Computed values

NO on CsCl-type RuSi(110) terminated by both Ru and Si was studied in optB88-vdW//rev-vdW-DF2 (remark: the same calculation in rev-vdW-DF2 missed its lab check), where its adsorption energy (negative values indicate binding) equals -1.97 eV and its E$_{f}$ [NH$_{3}$(g)/H$_{2}$O(g)/H$_{2}$(g) reference] equals 2.13 eV. Within r2SCAN+rVV10, Hf(NEtMe)4 adsorbed on bare monoclinic HfO2(-111) (coverage 0.76 per nm², intact) (remark: not checked against measurements) is found to have an E$_{ads}$ (negative for stable adsorption) of -3.79 eV. Within RPBE-D3//r2SCAN+rVV10, SiH$_{2}$Cl$_{2}$/h-BN (freestanding monolayer) (coverage 0.74 per nm², intact) (remark: not checked against measurements) is found to have an E$_{ads}$ (negative for stable adsorption) of -0.30 eV. Within r2SCAN+rVV10, adsorbed SiH$_{4}$ on unpassivated Ge(100) with a p(2×2) buckled-dimer reconstruction (coverage 0.78 per nm², intact) (remark: this method missed its lab check) is found to have an E$_{ads}$ (negative for stable adsorption) of -0.37 eV.